Calculated properties

compound; symmetry; case; method; remark; magnetic moment [μB/atom]; expt.
BaMn3As3; P6_3/m; (10-10) facet, 15.0 Å film; EV93; -; 0.21; -
TiMnRuAl; F-43m; (110) facet, 8.4 Å film; MS-B86bl; doubtful; 0.67; -
MnFeAl; P4/nmm; -; rev-vdW-DF2; -; 0.58; -
Li2UBr6; C2/m; (010) facet, 11.7 Å film; PBEsol+U; -; 0.22; -
hexagonal cesium vanadium trichloride; -; -; HISS; not the ground state; 0.60; -
VFeNiZn3; I4/mmm; -; PBEsol+SOC; doubtful; 0.44; -
Ni3Co; P6_3/mmc; -; HSE12s; doubtful: the cell isn't fully relaxed; 1.29; Co0.25Ni0.75 (alloy, Fm-3m): saturation moment per atom = 0.89 μB
Fe3As; P6_3/mmc; (0001) facet, 6.3 Å film; BEEF-vdW; -; 1.95; -
U2RhC2; I4/mmm; (001) facet, 12.3 Å film; DFT-PBEsol; -; 0.38; -
MnPdO4; C2/m; -; DFT-HSE06; not the ground state; 0.50; -
Ti3Ru; Fm-3m; (110) surface, 4.4 Å film; DFT-PBEsol; -; 0.35; -
Ti2VSn2S10; C2/m; -; DFT-r2SCAN; -; 0.07; -
ErCuAl; P-62m; -; LDA+U; -; 1.01; saturation moment per atom = 2.42 μB (Fe2P type, printed per rare-earth atom)
Ta8Zn; -; (110) thin film, about 14 Å thick, with Ti for the outermost Ta; DFT-r2SCAN; -; 0.61; -
AuCoF6; P-1; -; PBEsol+SOC; -; 0.50; -
Li2IrBr6; P-31m; -; vdW-DF2; -; 0.05; -
Ni5Si; -; (010) film, about 11 Å thick, with Pt for the outermost Ni; HSE12s; -; 0.53; -
SmNi2Sb2; P4/nmm; -; DFT-PBEsol; not the ground state; 1.14; -
Fe2Cu4AlIn7; C2; -; DFT-r2SCAN; -; 0.28; -
Ti2ZnN; -; (10-10) thin film, about 13 Å thick, with Cr for the outermost Ti; DFT-PBEsol; -; 0.27; -
Co3Cu4; R3m; (11-20) facet, 6.2 Å film; DFT-PBEsol; -; 0.73; -
Co5Cu2; Immm; (100) facet, 4.9 Å film; AM05; -; 1.24; -
NpAsS; P4/nmm; (100) facet, 3.8 Å film; DFT (LDA); -; 1.29; -
PdCuBr6; C2/m; 2D slab, 2 layers; rVV10; -; 0.12; -